alpha-quartz SiO2, P-Ge pair (P(Si)–Ge(Si)), charge 0, spin 1/2, about C1 symmetry, nucleus: P with 4 O at 1.49 to 1.55 Å, part of the defect, 3.17 Å from the atom with the most spin
functional: r2SCAN on HSE06 geometries
remark: this charge is never the stable one; the isotropic part lacks core polarization
isotropic hfcc a(³¹P): 11.2 MHz
dipolar ³¹P hyperfine coupling T (A∥ = A_iso + 2T): 5.43 MHz

cubic GaP, native P interstitial (P(i)), charge 0, spin 1/2, about Cs symmetry, nucleus: P with 4 Ga at 2.33 to 2.37 Å, 4.66 Å from the atom with the most spin, mean of 2 alike
functional: DD-PBE0 on HSE06 geometries
remark: the isotropic part lacks core polarization
isotropic hfcc a(³¹P): 75.0 MHz
dipolar ³¹P hyperfine coupling T (A∥ = A_iso + 2T): 10.6 MHz

beta-Si3N4, P-O pair (P(Si)–O(N)), charge -1, spin 1/2, on the N site with 3 Si at a mean 1.73 Å, about C1 symmetry, nucleus: P with 2 N at 1.74 to 1.76 Å, part of the defect and with the most spin
functional: DD-PBE0 on HSE06 geometries
remark: this charge is never the stable one; the isotropic part lacks core polarization
isotropic hfcc a(³¹P): 322 MHz
dipolar ³¹P hyperfine coupling T (A∥ = A_iso + 2T): 263 MHz

zinc-blende InP in F-43m, vacancy-vacancy pair (V(P)–V(In)), charge +1, spin 1/2, about Cs symmetry, nucleus: P with 4 In at 2.56 Å, 4.09 Å from the atom with the most spin, mean of 2 alike
functional: r2SCAN on HSE06 geometries
remark: the isotropic part lacks core polarization
isotropic hfcc a(³¹P): 33.0 MHz
dipolar ³¹P hyperfine coupling T (A∥ = A_iso + 2T): 17.3 MHz